Calculations on an adsorbed Ni monomer at a type-B step (triangular microfacet) on Al(111) with transition-state theory on RPBE with r2SCAN+rVV10's prefactor (remark: the same calculation in r2SCAN+rVV10 missed its lab check on barriers; the adatom is metastable, as it's lower once it enters or rearranges the surface) yield a jump rate per path parallel to the step at its foot, 25 °C of 35000 s⁻¹, a jump rate per path parallel to the step at its foot, 100 °C of 1.4e+06 s⁻¹, a jump rate per path parallel to the step at its foot, 250 °C of 1e+08 s⁻¹ and a jump rate per path parallel to the step at its foot, 400 °C of 1.1e+09 s⁻¹.
Calculations on a single Mn adatom at a B step (with a triangular microfacet) of Ir(111) with transition-state theory on r2SCAN+rVV10 (remark: this method missed its lab check on barriers) yield a jump rate per path parallel to the step at its foot, 25 °C of 620000 s⁻¹, a jump rate per path parallel to the step at its foot, 100 °C of 1.3e+07 s⁻¹, a jump rate per path parallel to the step at its foot, 250 °C of 4e+08 s⁻¹ and a jump rate per path parallel to the step at its foot, 400 °C of 2.7e+09 s⁻¹.
With transition-state theory on RPBE with r2SCAN+rVV10's prefactor, we obtain for a lone Sn adatom at a step of Mo(110) whose edge runs along a close-packed row (remark: the same calculation in r2SCAN+rVV10 missed its lab check on barriers) a jump rate per path parallel to the step at its foot, 25 °C of 4e+06 s⁻¹, a jump rate per path parallel to the step at its foot, 100 °C of 5.5e+07 s⁻¹, a jump rate per path parallel to the step at its foot, 250 °C of 1.1e+09 s⁻¹ and a jump rate per path parallel to the step at its foot, 400 °C of 5.8e+09 s⁻¹.
With transition-state theory on RPBE, we obtain for a single Ni adatom at a B step (with a triangular microfacet) of Zn(0001) (remark: the same calculation in r2SCAN+rVV10 missed its lab check on barriers; the adatom is metastable, as it's lower once it enters or rearranges the surface; the prefactor is assumed, and may be tenfold off) a jump rate per path parallel to the step at its foot, 25 °C of 3.8e+08 s⁻¹, a jump rate per path parallel to the step at its foot, 100 °C of 3.4e+09 s⁻¹, a jump rate per path parallel to the step at its foot, 250 °C of 4.4e+10 s⁻¹ and a jump rate per path parallel to the step at its foot, 400 °C of 1.9e+11 s⁻¹.
Calculations on the Pd monomer at an A step (square microfacet) on Ru(0001) with transition-state theory on r2SCAN+rVV10 with PBEsol's prefactor (remark: this method missed its lab check on barriers; the slab's magnetism may be an artefact) yield a jump rate per path parallel to the step at its foot, 25 °C of 1100 s⁻¹, a jump rate per path parallel to the step at its foot, 100 °C of 91000 s⁻¹, a jump rate per path parallel to the step at its foot, 250 °C of 1.4e+07 s⁻¹ and a jump rate per path parallel to the step at its foot, 400 °C of 2.4e+08 s⁻¹.
With transition-state theory on r2SCAN+rVV10 with PBEsol's prefactor, we obtain for the Co monomer at an A step (square microfacet) on Pt(111) (remark: this method missed its lab check on barriers; the slab's magnetism may be an artefact) a jump rate per path parallel to the step at its foot, 25 °C of 21 s⁻¹, a jump rate per path parallel to the step at its foot, 100 °C of 4200 s⁻¹, a jump rate per path parallel to the step at its foot, 250 °C of 1.8e+06 s⁻¹ and a jump rate per path parallel to the step at its foot, 400 °C of 5.2e+07 s⁻¹.
Calculations on a single Ni adatom at an A step (with a square microfacet) of Rh(111) with transition-state theory on RPBE with PBEsol's prefactor (remark: the same calculation in r2SCAN+rVV10 missed its lab check on barriers) yield a jump rate per path parallel to the step at its foot, 25 °C of 2000 s⁻¹, a jump rate per path parallel to the step at its foot, 100 °C of 160000 s⁻¹, a jump rate per path parallel to the step at its foot, 250 °C of 2.4e+07 s⁻¹ and a jump rate per path parallel to the step at its foot, 400 °C of 3.9e+08 s⁻¹.
With transition-state theory on r2SCAN+rVV10 with PBEsol's prefactor, we obtain for the Nb monomer at an A step (square microfacet) on Pd(111) (remark: this method missed its lab check on barriers; the adatom is metastable, as it's lower once it enters or rearranges the surface; the slab's magnetism may be an artefact) a jump rate per path parallel to the step at its foot, 25 °C of 0.16 s⁻¹, a jump rate per path parallel to the step at its foot, 100 °C of 78 s⁻¹, a jump rate per path parallel to the step at its foot, 250 °C of 92000 s⁻¹ and a jump rate per path parallel to the step at its foot, 400 °C of 4.7e+06 s⁻¹.
Calculations on a single Co adatom at a close-packed step of Ag(100) with transition-state theory on PBEsol with r2SCAN+rVV10's prefactor (remark: the same calculation in r2SCAN+rVV10 missed its lab check on barriers) yield a jump rate per path parallel to the step at its foot, 25 °C of 13000 s⁻¹, a jump rate per path parallel to the step at its foot, 100 °C of 640000 s⁻¹, a jump rate per path parallel to the step at its foot, 250 °C of 5.7e+07 s⁻¹ and a jump rate per path parallel to the step at its foot, 400 °C of 6.8e+08 s⁻¹.
With transition-state theory on r2SCAN+rVV10, we obtain for an adsorbed Hf monomer at a type-B step (triangular microfacet) on Cu(111) (remark: this method missed its lab check on barriers; the adatom is metastable, as it's lower once it enters or rearranges the surface) a jump rate per path parallel to the step at its foot, 25 °C of 3.7e+08 s⁻¹, a jump rate per path parallel to the step at its foot, 100 °C of 1.9e+09 s⁻¹, a jump rate per path parallel to the step at its foot, 250 °C of 1.3e+10 s⁻¹ and a jump rate per path parallel to the step at its foot, 400 °C of 3.8e+10 s⁻¹.
Calculations on the Ag monomer at an A step (square microfacet) on Au(111) with transition-state theory on RPBE with r2SCAN+rVV10's prefactor (remark: the same calculation in r2SCAN+rVV10 missed its lab check on barriers) yield a jump rate per path parallel to the step at its foot, 25 °C of 1.7e+07 s⁻¹, a jump rate per path parallel to the step at its foot, 100 °C of 1.9e+08 s⁻¹, a jump rate per path parallel to the step at its foot, 250 °C of 3.1e+09 s⁻¹ and a jump rate per path parallel to the step at its foot, 400 °C of 1.4e+10 s⁻¹.
Calculations on a lone Hf adatom at a step of Nb(110) whose edge runs along a close-packed row with transition-state theory on RPBE with PBEsol's prefactor (remark: the same calculation in r2SCAN+rVV10 missed its lab check on barriers; the slab's magnetism may be an artefact) yield a jump rate per path parallel to the step at its foot, 25 °C of 4.8e+06 s⁻¹, a jump rate per path parallel to the step at its foot, 100 °C of 6.2e+07 s⁻¹, a jump rate per path parallel to the step at its foot, 250 °C of 1.1e+09 s⁻¹ and a jump rate per path parallel to the step at its foot, 400 °C of 5.8e+09 s⁻¹.